{"compound": "C54 titanium disilicide", "space_group": "Fddd", "method": "isotropic Eliashberg theory in r²SCAN", "r2SCAN-based critical temperature within the isotropic Migdal–Eliashberg formalism [K]": 0.0}
{"compound": "GaTi₃N₂", "space_group": "P6₃/mmc", "method": "isotropic Eliashberg theory in r²SCAN", "r2SCAN-based critical temperature within the isotropic Migdal–Eliashberg formalism [K]": 5.4}
{"compound": "MAX-phase Mo₂GaC", "method": "isotropic Eliashberg theory in r²SCAN", "r2SCAN-based critical temperature within the isotropic Migdal–Eliashberg formalism [K]": 9.8, "expt.": "superconducting temperature 4.1 K"}